Computed values

BN [P-6m2], two-dimensional (2D) nanosheet, 1L
functional: r2SCAN+rVV10
mean NN distance: 1.444 Å
vertical distance between the top and bottom atoms: 0.000 Å
a: 2.501 Å

TiSe(100) [Pnma], 6.4 Å thick layer
functional: DFT-PBEsol
density of states N(E) averaged over approximately EF ± 0.2 eV: 0.905 states/eV per atom

Ag6SnSb [Pmm2], neutral Ag monovacancy (V_Ag) (site 4 of 4), 32-atom cell, μi = μi(pure element)
functional: DFT-PBE
energy of formation: 0.31 eV

TaSi2 [P3112], Ta-site Zr (Zr_Ta), 1 in every 9 substituted
functional: DFT-PBE
density of states N(E) averaged over approximately EF ± 0.4 eV: 0.281 states/eV per atom